Computed values

compound	space group	system	theory	remark	result
WO3	P-421m	(001) in-plane biaxial strain of -0.75%	MACE-MPA-0 (machine-learned potential)	without LO-TO splitting	highest optical phonon frequency at Γ 997 cm-1
AgPSnS4	Imma	-	LDA	doubtful: the gap is so narrow that the bands may be crossed or inverted	computed E_g 0.07 eV
Mg3PtAl3Si2	P-62m	-	TM	-	ΔH_f -0.39 eV per atom
MgSc2Cd	P4/mmm	-	HSE06	-	ΔH_f -0.20 eV per atom